Calculated properties

Calculations on the (100) surface of Cs2AgCl3 (space group Pnma) (ending in Cs over Cl, from the bulk band edges) with HSE06 yield an IP of 5.70 eV.
Calculations on the (010) surface plane of CsCO2N6 (space group P21/c, #14) (O termination above CsN, from the bulk band edges) with r2SCAN yield an IP of 6.44 eV.
With r2SCAN, we obtain for the (001) surface plane of AgSiTeO6 (space group C2/c, #15) (a half layer of Ag termination above 3 O, from the bulk band edges) an IP of 6.82 eV.
Calculations on the (110) surface plane of Rb2CuBr2Cl2 (space group Cmce, #64) (a half layer of Cl termination above a half layer of Br, a half layer of Rb, a half layer of Cu, a half layer of Rb, a half layer of Br, a half layer of Cl and Cl, from the bulk band edges) with r2SCAN+rVV10 yield an IP of 6.13 eV.
Calculations on the (10-11) surface plane of neodymium ferroborate (NdFe3(BO3)4) (space group R32, #155) (O termination above O and B, from the bulk band edges) with HSE06 (remark: 4f levels left out) yield an IP of 7.74 eV.
Calculations on the (20-1) surface plane of alpha-hafnium oxide phosphate (O termination above O and P, from the bulk band edges) with HSE06 yield an IP of 9.16 eV.
As measured, SiO2 (amorphous) has an ionisation energy of 9.4 eV. With r2SCAN, we obtain for the (001) surface plane of cristobalite silica (space group P41212, #92) (O termination above Si, from the bulk band edges) an IP of 9.88 eV.
Calculations on the (001) surface plane of C14H12CdN8S2 (space group P-1, #2) (H termination above N, from the bulk band edges) with r2SCAN+rVV10 yield an IP of 5.85 eV.